First-principles data

Mo(C₆H₆)₂* dissociation into Mo(C₆H₆)* and C₆H₆* on H-precovered Mo(110) (4.6 H/nm²), 1.75 nm² of surface per periodic cell by harmonic transition-state theory on RPBE//rev-vdW-DF2 (remark: a lower path, on which other bonds change too, may exist; the path may rise further; only an estimate, as no saddle converged; may be too fast, as any rise to the separated fragments isn't counted) → log10 of the forward rate constant in s⁻¹ (200 °C) 2.8, log10 of the forward rate constant in s⁻¹ (300 °C) 4.4, log10 of the forward rate constant in s⁻¹ (400 °C) 5.6
reaction Ru(dmbd)(CO)3* + O* → Ru(CO)3* + CH3C(CH2)C(CH2)(CH3)O* on Ru(0001), dmbd: 2,3-dimethylbutadiene by harmonic transition-state theory on rev-vdW-DF2 (remark: this method missed its lab check on barriers; a ligand is bound by another atom than usual; only an estimate, as no saddle converged) → log10 of the forward rate constant in s⁻¹ (200 °C, per site at unit coverages) -9.3, log10 of the forward rate constant in s⁻¹ (300 °C, per site at unit coverages) -5.1, log10 of the forward rate constant in s⁻¹ (400 °C, per site at unit coverages) -2.2